| compound | space group | case | method | remark | result |
|---|---|---|---|---|---|
| SiO₂ (amorphous, 4.1 surface OH per nm²) | - | N atom (in a molecule with no bond to the surface; bonded to 2 C and Si) of intact adsorbed SiH2(NEt2)2, coverage 0.69 per nm² | HSE06 ΔSCF on r²SCAN+rVV10 geometries | not checked against measurements; one small patch, and a learned potential made the glass; the surface is metastable, as it has a lower form | core-level N 1s binding-energy shift (relative to N bonded to 2 C and Si in gaseous SiH2(NEt2)2) -0.04 eV |
| pristine TiN(100) | - | In atom (bonded to 3 C, and to N of the surface) of intact adsorbed InMe3, coverage 0.86 per nm² | RPBE ΔSCF on r²SCAN+rVV10 geometries | not checked against measurements; the hole is probably overscreened in this small cell | core-level In 3d5/2 binding-energy shift (relative to In bonded to 3 C in gaseous InMe3, after adding the adsorbate-free surface's work function) -2.86 eV |
| detachment of the CCHCHCHCH ring from Mo(cyclo[CCHCHCHCH])* on Mo(110), with both the ring and Mo remaining adsorbed | - | - | RPBE//rev-vdW-DF2 | this method puts whole depositions too far uphill | reaction energy (each species adsorbed separately) -0.12 eV |
| gas-phase dissociation CF3COMe → CF3CO + CH3 | - | parent molecule: 1,1,1-trifluoroacetone | r²SCAN-D4//ωB97X-D3(BJ) | not checked against measurements | bond dissociation energy at 0 K 3.54 eV |
| the bcc Ta(110) / hcp Ru(0001) junction | - | listed from the bottom up, matched at 9:11 surface cells, strained by up to 0.1%, each crystal's close-packed rows turned from the last one's by 5° | RPBE | the same calculation in r2SCAN missed its lab check; an idealized interface | work of adhesion (between the lower Ta and the upper Ru) 4.59 J/m² |
| stepped Ir(211) with one Ir atom at a depth of 4.6 Å replaced by B | - | B relaxes off the site | BEEF-vdW on rescaled rev-vdW-DF2 geometries | the same calculation in rev-vdW-DF2 missed its lab check on pure metals | substitution energy (B taken from gaseous BH3 minus 3/2 H2, Ir returned to solid Ir) 0.72 eV |
| molybdenum diarsenide | #12 | r2SCAN structure, axes b < c < a | r²SCAN + SOC + Boltzmann transport with a constant mean free path | not checked against measurements | transverse orbital magnetoresistance Δρ/ρ (averaged over three axes, with field times mean free path at 100 T nm) 1.0 %; transverse orbital magnetoresistance Δρ/ρ (averaged over three axes, with field times mean free path at 1000 T nm) 40 %; longitudinal orbital magnetoresistance Δρ/ρ (averaged over three axes, with field times mean free path at 100 T nm) 0.53 %; longitudinal orbital magnetoresistance Δρ/ρ (averaged over three axes, with field times mean free path at 1000 T nm) 18 % |
| amorphous phase of In-Ga-Zn-O with 3:1:1 cation stoichiometry | - | In atom (bonded to 5 O at 2.06 to 2.19 Å), defect-free, quenched sample 1 | r2SCAN | such values missed their lab check, which had only other elements; a learned potential made the glass; the sign means little, as η is near 1 | quadrupole coupling C_Q of ¹¹⁵In -103 MHz; field-gradient asymmetry η 0.98 |
| reaction Ru(EtCp)(dmpd)(g) + 38 O3(g) → Ru(s) + 14 CO2(g) + 38 O2(g) + 10 H2O(g) | - | dmpd: 2,4-dimethylpentadienyl | optB88-vdW//rev-vdW-DF2 | this method missed its lab check, putting depositions too far uphill | electronic reaction energy -130.34 eV; reaction free energy with each gas at 1 bar (200 °C) -145.68 eV; reaction free energy with each gas at 1 bar (300 °C) -149.02 eV; reaction free energy with each gas at 1 bar (400 °C) -152.26 eV |
| the gas-phase oxidative addition Ru(CO)3 + CH3CH2I → Ru(C2H5)I(CO)3 | - | - | ωB97X-D3(BJ) | - | transition-state entropy at 298 K and 1 bar (relative to the separated reactants, singlet path) -192.2 J/(mol K); zero-point contribution to the transition-state enthalpy (relative to the separated reactants, singlet path) -1.4 kJ/mol |
| amorphous phase of In-Ga-Zn-O with 3:2:1 cation stoichiometry | - | H atom (neighbours Ga at 1.66 Å (which has 3 O), In at 2.40 Å (4 O); nearest O at 2.79 and 2.80 Å) at an O vacancy holding one H (charge 0; as H on metal; the missing O was bonded to 2 In, 1 Ga and 1 Zn; nearest metals Ga at 1.9 Å, In at 2.4 Å, Zn at 2.5 Å, In at 2.6 Å and In at 3.6 Å) | LAK on r²SCAN geometries | not checked against measurements; a learned potential made the glass; it may ionize in a larger cell; this form is never the stable one in HSE06 | isotropic ¹H hyperfine coupling 121 MHz; principal ¹H hyperfine value (smallest in size) 118 MHz; principal ¹H hyperfine value (middle in size) 119 MHz; principal ¹H hyperfine value (largest in size) 127 MHz |
| gas-phase reaction AsH2(vinyl) → AsH + C2H4 | - | - | ωB97M-V//PBE0-D3(BJ) | not checked against measurements; spin-contaminated; the products need a change of spin | activation enthalpy at 298 K (one step) 182.0 kJ/mol; Gibbs energy of activation at 298 K and 1 bar (one step) 181 kJ/mol; Gibbs energy of activation at 500 K and 1 bar (one step) 181 kJ/mol; Gibbs energy of activation at 700 K and 1 bar (one step) 181 kJ/mol |
| gaseous SiMe(NHMe) | - | name: methyl(methylamido)silicon | binary-encounter-Bethe (BEB) theory on Hartree-Fock orbitals with an ωB97M-V threshold | not checked against measurements | peak total electron-impact ionization cross section 11.7 Å²; electron energy at the peak of the ionization cross section 68 eV |
| clean Si-Co-Si trilayer-terminated CoSi₂(111) | - | surface Si atom (bonded to 3 Co and 3 Si, and to Ga of the adsorbate; level with the adsorbate-free surface's top heavy atom) beside reacted GaEt3 (split into C4H10Ga (on Co and Si) and C2H5 (on Si)), coverage 0.91 per nm² | PBEsol ΔSCF on r²SCAN+rVV10 geometries | its lab check passed, but had no case like this; other products may be lower | core-level Si 2p3/2 binding energy (from the Fermi level, calibrated to one measured line) 98.91 eV; core-level Si 2p3/2 binding-energy shift (relative to the substrate's own line) -0.67 eV |
| NiSb2 | Pnnm | r2SCAN structure, axes c < a < b | r²SCAN + Boltzmann transport with a constant mean free path | not checked against measurements | transverse orbital magnetoresistance Δρ/ρ (averaged over three axes, with field times mean free path at 100 T nm) 1.3 %; transverse orbital magnetoresistance Δρ/ρ (averaged over three axes, with field times mean free path at 1000 T nm) 41 %; longitudinal orbital magnetoresistance Δρ/ρ (averaged over three axes, with field times mean free path at 100 T nm) 0.61 %; longitudinal orbital magnetoresistance Δρ/ρ (averaged over three axes, with field times mean free path at 1000 T nm) 15 % |
| amorphous In-Ga-Zn oxide (In:Ga:Zn = 1:3:6) | - | Zn atom (bonded to 5 O; 2.59 Å from the defect) at interstitial H (charge +1; as a hydroxyl; nearest metals Zn at 2.4 Å, Zn at 2.5 Å, Zn at 2.6 Å, Zn at 2.8 Å and Zn at 2.9 Å) | HSE06 on r²SCAN geometries | such values missed their lab check; a learned potential made the glass; includes a lasting rearrangement of the glass | quadrupole coupling C_Q of ⁶⁷Zn -30.1 MHz |